Calculated properties

Calculations on LiTaS3 (lithium tantalum sulfide) (space group #62) ((010) in-plane biaxial strain of +1%) with PBEsol yield a me* of 0.56 mₑ.